At the AM05 level, Ca2 Pd3 Sb1 (space group P63/mmc, #194) shows a density of states N(E) averaged over approximately E_F ± 0.4 eV of 0.490 states/eV per atom. According to SCAN, a Hf_Nb center in Ge2 Nb1 V2 Zr1 (space group P4mm, #99) (1 out of 4) has a density of states N(E) averaged over approximately E_F ± 0.4 eV of 0.458 states/eV per atom. At the HSE06 level, Au1 Cu1 Hf1 Ti1 (space group P4mm, #99) shows a formation energy per atom of -0.3 eV atom⁻¹. At the MS-PBEl level, a film with its surfaces parallel to the (100) planes of Al1 Mn1 (approximately 8 Å thick, indexed in the ordered unit cell, with Ga on the outermost Al sites) shows a density of states N(E) averaged over approximately E_F ± 0.2 eV of 0.592 states/eV per atom, a spin polarization near E_F of -31.63 % and a largest atomic spin magnetic moment of 3.265 μ_B. According to PBEsol, Ag1 Cs3 K2 Sb2 (space group R-3m, #166) has a Voigt–Reuss–Hill shear modulus of 8.19 GPa, a Young's modulus (Voigt–Reuss–Hill average) of 20.88 GPa, an elastic tensor component C11 of 30.14 GPa, an elastic tensor component C12 of 10.59 GPa and an elastic tensor component C13 of 4.71 GPa. According to LDA, a film with its surfaces parallel to the (001) planes of Ge3 Te4 (ca. 12 Å thick, outermost tellurium exchanged for sulfur) (remark: doubtful) has a density of states N(E) averaged over approximately E_F ± 0.2 eV of 0.412 states/eV per atom. According to TM, a La_Nb⁰ center in Al4 La1 Nb2 (space group I4/mmm, #139) (supercell of 28 atoms) has a density of states N(E) averaged over approximately E_F ± 0.4 eV of 0.631 states/eV per atom. At the mBEEF level, a Va_Hf⁰ center in C5 Hf2 Nb2 V1 (space group R-3m, #166) (supercell of 40 atoms) shows a density of states N(E) averaged over approximately E_F ± 0.4 eV of 0.300 states/eV per atom.